Calculated properties

- Mg₃Ru₂ intermetallic [P4₁32], (0 0 1) face, 5.2 Å thick film: PBEsol work function φ 4.0 eV
- LaAlH₆ (lanthanum aluminum hydride) [R-3m], (11-20) face, 9.7 Å thick film: PBE (remark: doubtful: it includes the strain energy of another functional's geometry) γ_surf 0.4 J/m^2